DFT results

Calculations on Pt4Ag7 (space group Cm) with r2SCAN, intrinsic part, bands filled at 300 K yield a spin Hall conductivity in r2SCAN of 817 ħ/e S/cm and a spin Hall conductivity in r2SCAN with the spin along its own flow of 392 ħ/e S/cm.
With r2SCAN, intrinsic part, bands filled at 300 K, we obtain for Y3CBi (space group Pm-3m) a spin Hall conductivity in r2SCAN of -110 ħ/e S/cm and a spin Hall conductivity in r2SCAN with the spin along its own flow of 0 ħ/e S/cm.
Calculations on HfNiBi (space group F-43m) with r2SCAN, intrinsic part, bands filled at 300 K yield a spin Hall conductivity in r2SCAN of -84 ħ/e S/cm and a spin Hall conductivity in r2SCAN with the spin along its own flow of 0 ħ/e S/cm.
With r2SCAN, intrinsic part, bands filled at 300 K, we obtain for Ni3Sn-type Mg3Cd a spin Hall conductivity in r2SCAN of -85 ħ/e S/cm.
With r2SCAN, intrinsic part, bands filled at 300 K, we obtain for PdPt4 (space group I4/m) (remark: without its moments) a spin Hall conductivity in r2SCAN of 2018 ħ/e S/cm and a spin Hall conductivity in r2SCAN with the spin along its own flow of 318 ħ/e S/cm.